Computed values

PET-MAD-S 1.6 (machine-learned potential) predicts that tetragonal InGa₆P₇ [I-4m2, no. 119] has a polycrystalline shear modulus in the Voigt-Reuss-Hill approximation of 46.50 GPa, a polycrystalline Young's modulus (Hill) of 115.9 GPa, a stiffness matrix element C11 of 146.7 GPa, a stiffness matrix element C12 of 25.99 GPa, a stiffness matrix element C13 of 55.15 GPa and a stiffness matrix element C33 of 120.1 GPa.